Simulation summary

I4₁/a SrMoO₄(001)/Pnma La₂TiO₅(100) junction | r2SCAN+rVV10 with HSE06 band edges | valence-band offset (film minus the substrate) -1.34 eV | conduction-band offset (film minus the substrate) -1.26 eV
R3̄m B₆P(011̄2)/Pbcn BiVO₄(001) junction | r2SCAN+rVV10 with HSE06 band edges | valence-band offset (film minus the substrate) 1.74 eV | conduction-band offset (film minus the substrate) 1.40 eV
Cmcm La3TaO7(110) on R-3m NaLuS2(0001) | r2SCAN+rVV10 with HSE06 band edges | valence-band offset (film minus the substrate) -0.321 eV | conduction-band offset (film minus the substrate) 1.36 eV
P63/mmc YCuO2(11-20) on Pm-3m BaZrO3(100), fit 2 | r2SCAN+rVV10 with HSE06 band edges | valence-band offset (film minus the substrate) 1.71 eV | conduction-band offset (film minus the substrate) 0.956 eV
Fm3̄m YN(100)/I4/mmm Ca₂ZnN₂(001) junction, coincidence cell 2 | r2SCAN+rVV10 with HSE06 band edges | valence-band offset (film minus the substrate) 0.0866 eV | conduction-band offset (film minus the substrate) -0.447 eV
R3̄m LaCuO₂(011̄2)/Pm3̄m SrTiO₃(100) junction | r2SCAN+rVV10 with HSE06 band edges | valence-band offset (film minus the substrate) 0.706 eV | conduction-band offset (film minus the substrate) 1.19 eV
P-4m2 AlInAs2(100) [zincblende (110)] on I4/mmm Na4OI2(001) | r2SCAN+rVV10 with HSE06 band edges | valence-band offset (film minus the substrate) 0.366 eV | conduction-band offset (film minus the substrate) -1.96 eV
Pnma GdGaO₃(001)/Fm3̄m PoO₂(110) junction | r2SCAN+rVV10 with HSE06 band edges (remark: 4f levels left out) | valence-band offset (film minus the substrate) -0.402 eV | conduction-band offset (film minus the substrate) 3.25 eV